We ran DFT (r2SCAN) on MgTa$_{2}$O$_{6}$ [Pmn2$_{1}$, no. 31] and found that its distance to the convex hull is 77 meV per atom, its cohesive energy per atom is 6.92 eV atom⁻¹, its theoretical density is 7.55 g/cm^3 and its heat of formation with spin-orbit effects included is -3.060 eV atom⁻¹.
We ran r²SCAN+rVV10 on BaMgTe$_{2}$ [Pnma, no. 62] and found that its distance to the convex hull is 37 meV per atom, its cohesive energy per atom is 3.80 eV atom⁻¹, its theoretical density is 4.98 g/cm^3 and its heat of formation with spin-orbit effects included is -1.532 eV atom⁻¹.
We ran r²SCAN+rVV10 on Ba$_{4}$In$_{2}$Te$_{2}$Se$_{5}$ [P4/mbm, no. 127] and found that its distance to the convex hull is 0.0 meV per atom, its cohesive energy per atom is 4.24 eV atom⁻¹, its theoretical density is 5.65 g/cm^3 and its heat of formation with spin-orbit effects included is -1.724 eV atom⁻¹.
When Li4Ga3Si3O12Br [P-43n] is calculated with DFT (r2SCAN), the distance to the convex hull is 0.0 meV per atom, the cohesive energy per atom is 5.32 eV atom⁻¹ and the theoretical density is 3.15 g/cm^3.
We ran DFT (r2SCAN) on MgZn$_{3}$F$_{8}$ [Cm, no. 8] and found that its distance to the convex hull is 68 meV per atom, its cohesive energy per atom is 3.93 eV atom⁻¹ and its theoretical density is 3.89 g/cm^3.
When In$_{2}$Se$_{3}$ [Cc, no. 9] is calculated with r²SCAN+rVV10, the distance to the convex hull is 9 meV per atom, the cohesive energy per atom is 3.34 eV atom⁻¹ and the theoretical density is 5.33 g/cm^3. Experimentally, In2Se3 (hexagonal) has a density of 5.8 g/cm³ (298 K). Experimentally, In2Se3 (phase not stated) has a cohesive energy of 3.05 eV per atom (heats of formation).
When YVO3 [C2/c] is calculated with r²SCAN+U, the distance to the convex hull is 50 meV per atom and the theoretical density is 5.46 g/cm^3.
When Ag$_{2}$GeSeS$_{2}$ [Cmc2$_{1}$, no. 36] is calculated with DFT (r2SCAN), the distance to the convex hull is 9 meV per atom, the cohesive energy per atom is 3.29 eV atom⁻¹ and the theoretical density is 5.07 g/cm^3.
When FrNbV$_{2}$O$_{8}$ [P-3m1, no. 164] is calculated with r²SCAN+U, the distance to the convex hull is 0.0 meV per atom, the theoretical density is 3.95 g/cm^3 and the heat of formation with spin-orbit effects included is -2.593 eV atom⁻¹.
When BaHBr [P4/nmm, no. 129] is calculated with r²SCAN+rVV10, the distance to the convex hull is 0.0 meV per atom, the cohesive energy per atom is 3.71 eV atom⁻¹ and the theoretical density is 4.85 g/cm^3. Measurements on it find a density of 4.69 g/cm³ (PbFCl type).
When O1-CoO2 [P-3m1] is calculated with r²SCAN+U+rVV10, the distance to the convex hull is 201 meV per atom and the theoretical density is 5.11 g/cm^3.
We ran DFT (r2SCAN) on YbAsO$_{4}$ [I4$_{1}$/amd, no. 141] and found that its distance to the convex hull is 0.0 meV per atom, its cohesive energy per atom is 5.11 eV atom⁻¹, its theoretical density is 6.80 g/cm^3 and its heat of formation with spin-orbit effects included is -2.421 eV atom⁻¹.